Calculations on the reaction CH3OH* → CH3* + OH* on Mo(110) precovered with 6.2 I per nm² (1.12 nm² cell) with RPBE//rev-vdW-DF2 (remark: only an estimate, as no saddle converged) yield a transition-state energy relative to the separately adsorbed products of 1.95 eV, an ETS relative to the gas-phase reactant of 1.46 eV and an ETS(covered) − ETS(clean), both relative to the gas phase of 0.48 eV.